Compound  Space group  Functional  Electrons per atom (filled shells, Tl 6s)  Band centre from the valence band top (filled shells, Tl 6s) [eV]  Electrons per atom (filled shells, Tl 6p)  Band centre from the valence band top (filled shells, Tl 6p) [eV]  Electrons per atom (filled shells, Cr 3d)  Band centre from the valence band top (filled shells, Cr 3d) [eV]
monoclinic NaTlCrO₄  P2₁/m  DFT (r2SCAN)  1.8  -2.20  0.5  -2.63  3.9  -3.62